Calculated properties

LAK on r2SCAN geometries gives a Ga atom (bonded to 5 O at 1.86 to 2.08 Å) in a-InGaZnO4 (cooling rate 270 K/ps) (undefected host, quenched structure no. 1) (remark: such values missed their lab check; a learned potential made the glass) a NQCC C_Q for Ga-71 of 16.7 MHz.